First-principles data

At the optB88-vdW level, Co2Ge2TiZr (Cm, no. 8) (remark: doubtful: it includes the strain energy of another functional's geometry) shows an energy of mixing from TiCoGe and ZrCoGe in the P63mc structure of 0.143 meV/atom.